Calculations on hexagonal HfPdGa [P-6m2] with DFT-HSE06 yield a bulk modulus of 144 GPa.

With TM, we obtain for orthorhombic Sb₂Te₅ [Fdd2] a formation enthalpy of 0.04 eV per atom.

With DFT-r2SCAN, we obtain for monoclinic KNa₅O₂S [Cm] a mean atomic volume of 21.5 Å³/atom.

Calculations on tetragonal Zr₂InAl [P4/mmm] with DFT-PBEsol yield a wavenumber of the lowest-lying optical phonon at the Brillouin zone centre (negative if imaginary) of 102.6 cm-1.

With optB88-vdW, we obtain for orthorhombic Cs₂NaLiTeSe [I2₁2₁2₁] (remark: doubtful: it includes the strain energy of another functional's geometry) a ΔH_mix relative to Cs₂NaLiTe₂ (P-4m2) and Cs₂NaLiSe₂ (P-4m2) of 10.57 meV per atom.

Calculations on NaCdTeI [R3m] with DFT-PBEsol (remark: without LO-TO splitting) yield a highest-frequency Γ mode without LO–TO splitting of 148 cm-1.

Calculations on Cd2GeSiAs4 [I-4] (at 1.5 GPa) with PET-OMAD-S (machine-learned potential) yield a mean atomic volume of 23.8 Å³/atom.

Calculations on orthorhombic CaAg₃Ga₂ [Cmmm] ((001) in-plane biaxial strain of -2%) with DFT-PBEsol yield a DOS within ~0.2 eV of E_F of 0.319 states/eV per atom and a mean biaxial stress (tension positive) of -3.225 GPa.

In the lab, TiRu (B2, Pm-3m) shows a band gap of 0 eV (a metal, no gap). With SG4, we obtain for TiRu [Cmmm] a theoretical band gap of 0.00 eV.

With MACE-MPA-0 (machine-learned potential), we obtain for cubic CaIn₃ [Pm-3m] a wavenumber of the lowest-lying optical phonon at the Brillouin zone centre (negative if imaginary) of 65.34 cm-1.

Calculations on hexagonal Ba₂Zn₂SiPb [P-6m2] with MACE-MPA-0 (machine-learned potential) yield a bulk modulus of 36 GPa.

Calculations on TaPt2 [I4/mmm] with MACE-MPA-0 (machine-learned potential) yield a highest Γ-point phonon frequency of the simulation cell of 167.8 cm-1.

Calculations on trigonal TaMoSe₂Te₂ [P3m1] ((0001) plane strained biaxially by +1.6%, remaining dimensions unchanged) with rVV10 yield a theoretical band gap of 0.00 eV.

With SOGGA, we obtain for cubic KLiO [F-43m] (in the unit cell of LiAgO) a wavenumber of the lowest-lying optical phonon at the Brillouin zone centre (negative if imaginary) of 271.2 cm-1.

Calculations on YMgNS [R-3m] with optB86b-vdW (remark: doubtful: it includes the strain energy of another functional's geometry) yield a formation enthalpy of -1.36 eV per atom.

Calculations on RaPbSe2 [R-3m] with SOGGA yield a C13 of 38.42 GPa, a C33 of 64.82 GPa, a C44 of 37.53 GPa, a ν_H of 0.291, a longitudinal sound speed in the polycrystalline material of 3.169 km/s and a transverse acoustic velocity v_T in polycrystalline form of 1.720 km/s.